Calculated properties

Crystal	Symmetry	Case	Theory	Remark	Result
t-zirconium(IV) oxide	-	Cu_i center	HSE06	a lower state may be missing; this method missed its lab check on levels	photoluminescence linewidth at 300 K for recombination of a conduction-band electron with the defect in charge state +2 0.79 eV
wurtzite aluminium nitride	-	Ti_i center	HSE06	a lower state may be missing; this method missed its lab check on levels	photoluminescence linewidth at 300 K for recombination of a conduction-band electron with the defect in charge state +3 0.67 eV
α-trisilicon tetranitride	-	Nb_Si center, at the 6c position, 4 × N at ⟨d⟩ = 1.74 Å	HSE06	this method missed its lab check on levels	photoluminescence linewidth at 300 K for recombination of a conduction-band electron with the defect in charge state +1 0.67 eV
zinc-blende aluminum monophosphide	-	Ru_i center	DD-RSH-CAM	a lower state may be missing; this method missed its lab check on levels	300 K emission peak width (FWHM) for capture of a VBM hole by the 0 charge state 0.31 eV
zinc-blende ZnTe	-	Re_Zn center	DD-RSH-CAM	a charge may not be stable	300 K emission peak width (FWHM) for capture of a VBM hole by the -1 charge state 0.23 eV
anatase (titanium(IV) oxide)	-	W_Ti center	DD-RSH-CAM	-	300 K emission peak width (FWHM) for capture of a VBM hole by the +1 charge state 0.75 eV
rutile MgF2	P42/mnm	Y on Mg's site	HSE06	this method missed its lab check on levels	300 K emission peak width (FWHM) for capture of a VBM hole by the 0 charge state 0.76 eV
4H-carborundum	-	Ca_Si center, 2a site, CN = 4 (C), d_avg = 1.88 Å	HSE06	-	photoluminescence linewidth at 300 K for recombination of a conduction-band electron with the defect in charge state -1 0.47 eV